RbKCu2Te2 (No. 164) by HSE06 with spin-orbit coupling -> theoretical band gap 1.39 eV
Mg29Ga2Te32 (No. 111) by HSE06 -> theoretical band gap 1.93 eV